First-principles data

DD-r2SCAN gives interstitial Ta (Taᵢ) in 4H-SiC (lowest-energy configuration for each charge state) (remark: not checked against measurements) a trace of the relaxation volume tensor for q = +1, EF at the VBM of 18.4 Å^3, a relaxation volume in charge state +1 with the Fermi level at the conduction band minimum of 18.9 Å^3, a strain derivative of the defect formation energy, dE_f/dε, for biaxial tension in the (001) plane, q = +1, EF at the VBM of -493 meV/%, a dE_f/dε for uniaxial stress ∥ [100] (ε > 0 in tension, q = +1, EF = E_VBM, min. over orientations) of -200 meV/% and a max. dE_f/dε over orientations (uniaxial stress ∥ [100], tensile ε > 0, q = +1, EF = E_VBM) of -190 meV/%.